| formula | space group | system | theory | largest spin moment on one atom [μB] |
|---|---|---|---|---|
| NiAs2O4 | P42/mbc | - | PBE | 1.559 |
| lead manganite | #194 | - | PBEsol+U | 3.059 |
| Na3CrCo2O6 | #12 | - | r2SCAN | 2.850 |
| TiCr2Ge6 | C222 | -3% biaxial strain in the (001) plane | PBEsol | 1.099 |